an Al self-adatom on Al(111) with 25 at.% Au in the outermost layer was studied in transition-state theory on r2SCAN+rVV10 (remark: not checked against measurements; the added element's arrangement is assumed; the prefactor is assumed, and may be tenfold off), where its Γ_ex per path for adatom exchange with a surface atom at 25 °C equals 5.6e+06 s⁻¹, its Γ_ex per path for adatom exchange with a surface atom at 100 °C equals 8.7e+07 s⁻¹, its Γ_ex per path for adatom exchange with a surface atom at 250 °C equals 2e+09 s⁻¹ and its Γ_ex per path for adatom exchange with a surface atom at 400 °C equals 1.1e+10 s⁻¹. Within transition-state theory on r2SCAN+rVV10, an aluminum adatom on molybdenum (211) (remark: this method missed its lab check on barriers; the slab's magnetism may be an artefact; the prefactor is assumed, and may be tenfold off) is found to have a Γ_ex per path for adatom exchange with a surface atom at 25 °C of 1.4e-17 s⁻¹, a Γ_ex per path for adatom exchange with a surface atom at 100 °C of 1.2e-11 s⁻¹, a Γ_ex per path for adatom exchange with a surface atom at 250 °C of 6.8e-05 s⁻¹ and a Γ_ex per path for adatom exchange with a surface atom at 400 °C of 0.38 s⁻¹. Within transition-state theory on PBEsol with r2SCAN+rVV10's prefactor, a zinc adatom on magnesium (0001) (remark: the same calculation in r2SCAN+rVV10 missed its lab check on barriers; the prefactor is assumed, and may be tenfold off) is found to have a Γ_ex per path for adatom exchange with a surface atom at 25 °C of 4900 s⁻¹, a Γ_ex per path for adatom exchange with a surface atom at 100 °C of 250000 s⁻¹, a Γ_ex per path for adatom exchange with a surface atom at 250 °C of 2.2e+07 s⁻¹ and a Γ_ex per path for adatom exchange with a surface atom at 400 °C of 2.7e+08 s⁻¹. a platinum adatom on copper (110) was studied in transition-state theory on r2SCAN+rVV10 (remark: this method missed its lab check on barriers; the prefactor is assumed, and may be tenfold off), where its Γ_ex per path for adatom exchange with a surface atom at 25 °C equals 1.1e+07 s⁻¹, its Γ_ex per path for adatom exchange with a surface atom at 100 °C equals 1.2e+08 s⁻¹, its Γ_ex per path for adatom exchange with a surface atom at 250 °C equals 1.9e+09 s⁻¹ and its Γ_ex per path for adatom exchange with a surface atom at 400 °C equals 8.8e+09 s⁻¹. a titanium adatom on platinum (100) was studied in transition-state theory on RPBE with r2SCAN+rVV10's prefactor (remark: the same calculation in r2SCAN+rVV10 missed its lab check on barriers; the adatom is metastable, as it's lower once it enters or rearranges the surface; the prefactor is assumed, and may be tenfold off), where its Γ_ex per path for adatom exchange with a surface atom at 25 °C equals 1.3e+06 s⁻¹, its Γ_ex per path for adatom exchange with a surface atom at 100 °C equals 2.7e+07 s⁻¹, its Γ_ex per path for adatom exchange with a surface atom at 250 °C equals 8.1e+08 s⁻¹ and its Γ_ex per path for adatom exchange with a surface atom at 400 °C equals 5.4e+09 s⁻¹. a single Co atom adsorbed on a pseudomorphic Cu bilayer on Ru(0001) was studied in transition-state theory on RPBE with r2SCAN+rVV10's prefactor (remark: not checked against measurements; the added element's arrangement is assumed; the prefactor is assumed, and may be tenfold off), where its Γ_ex per path for adatom exchange with a surface atom at 25 °C equals 1100 s⁻¹, its Γ_ex per path for adatom exchange with a surface atom at 100 °C equals 95000 s⁻¹, its Γ_ex per path for adatom exchange with a surface atom at 250 °C equals 1.5e+07 s⁻¹ and its Γ_ex per path for adatom exchange with a surface atom at 400 °C equals 2.5e+08 s⁻¹. a niobium adatom on silver (100) was studied in transition-state theory on r2SCAN+rVV10 (remark: this method missed its lab check on barriers; the prefactor is assumed, and may be tenfold off), where its Γ_ex per path for adatom exchange with a surface atom at 25 °C equals 790 s⁻¹, its Γ_ex per path for adatom exchange with a surface atom at 100 °C equals 65000 s⁻¹, its Γ_ex per path for adatom exchange with a surface atom at 250 °C equals 1e+07 s⁻¹ and its Γ_ex per path for adatom exchange with a surface atom at 400 °C equals 1.6e+08 s⁻¹. Within transition-state theory on r2SCAN+rVV10, a single W atom adsorbed on Au(111) at a biaxial strain of −1.5% (remark: not checked against measurements; the adatom is metastable, as it's lower once it enters or rearranges the surface; the prefactor is assumed, and may be tenfold off) is found to have a Γ_ex per path for adatom exchange with a surface atom at 25 °C of 1.8e+07 s⁻¹, a Γ_ex per path for adatom exchange with a surface atom at 100 °C of 1.8e+08 s⁻¹, a Γ_ex per path for adatom exchange with a surface atom at 250 °C of 2.5e+09 s⁻¹ and a Γ_ex per path for adatom exchange with a surface atom at 400 °C of 1.1e+10 s⁻¹. a silicon adatom on tungsten (100) was studied in transition-state theory on PBEsol with r2SCAN+rVV10's prefactor (remark: the same calculation in r2SCAN+rVV10 missed its lab check on barriers; the prefactor is assumed, and may be tenfold off), where its Γ_ex per path for adatom exchange with a surface atom at 25 °C equals 8.9e-25 s⁻¹, its Γ_ex per path for adatom exchange with a surface atom at 100 °C equals 2.5e-17 s⁻¹, its Γ_ex per path for adatom exchange with a surface atom at 250 °C equals 7.5e-09 s⁻¹ and its Γ_ex per path for adatom exchange with a surface atom at 400 °C equals 0.00038 s⁻¹. a silicon adatom on iridium (110) was studied in transition-state theory on RPBE with PBEsol's prefactor (remark: the same calculation in r2SCAN+rVV10 missed its lab check on barriers; the prefactor is assumed, and may be tenfold off), where its Γ_ex per path for adatom exchange with a surface atom at 25 °C equals 0.00058 s⁻¹, its Γ_ex per path for adatom exchange with a surface atom at 100 °C equals 0.81 s⁻¹, its Γ_ex per path for adatom exchange with a surface atom at 250 °C equals 3100 s⁻¹ and its Γ_ex per path for adatom exchange with a surface atom at 400 °C equals 300000 s⁻¹. Within transition-state theory on r2SCAN+rVV10 with RPBE's prefactor, a silicon adatom on nickel (100) (remark: this method missed its lab check on barriers; the prefactor is assumed, and may be tenfold off) is found to have a Γ_ex per path for adatom exchange with a surface atom at 25 °C of 0.0024 s⁻¹, a Γ_ex per path for adatom exchange with a surface atom at 100 °C of 3.1 s⁻¹, a Γ_ex per path for adatom exchange with a surface atom at 250 °C of 11000 s⁻¹ and a Γ_ex per path for adatom exchange with a surface atom at 400 °C of 1e+06 s⁻¹. a single W adatom on the Ta(110) surface whose outermost layer is one-quarter Mo was studied in transition-state theory on RPBE with r2SCAN+rVV10's prefactor (remark: not checked against measurements; the added element's arrangement is assumed; the prefactor is assumed, and may be tenfold off), where its Γ_ex per path for adatom exchange with a surface atom at 25 °C equals 8.4e-20 s⁻¹, its Γ_ex per path for adatom exchange with a surface atom at 100 °C equals 1.7e-13 s⁻¹, its Γ_ex per path for adatom exchange with a surface atom at 250 °C equals 2.8e-06 s⁻¹ and its Γ_ex per path for adatom exchange with a surface atom at 400 °C equals 0.027 s⁻¹. a tantalum adatom on rhodium (110) was studied in transition-state theory on PBEsol (remark: the same calculation in r2SCAN+rVV10 missed its lab check on barriers; the adatom is metastable, as it's lower once it enters or rearranges the surface; the prefactor is assumed, and may be tenfold off), where its Γ_ex per path for adatom exchange with a surface atom at 25 °C equals 400000 s⁻¹, its Γ_ex per path for adatom exchange with a surface atom at 100 °C equals 8.4e+06 s⁻¹, its Γ_ex per path for adatom exchange with a surface atom at 250 °C equals 2.7e+08 s⁻¹ and its Γ_ex per path for adatom exchange with a surface atom at 400 °C equals 1.9e+09 s⁻¹.